Computed values

beta-Nb2C [P-31m], at 300 K
functional: DFT (r2SCAN)
median free path ℓ of the phonons that carry heat: 98 nm
median group velocity v_g of the heat carriers: 2.4 km/s
median heat-carrier lifetime: 50 ps